DFT (r2SCAN) gives interstitial Ag in rhombohedral LaAlO3 in R-3c a net atomic charge of Ag from Bader analysis, defect charge state +3 of 1.04 e, a net atomic charge of Ag from Bader analysis, defect charge state +2 of 0.82 e and a net atomic charge of Ag from Bader analysis, defect charge state +1 of 0.56 e.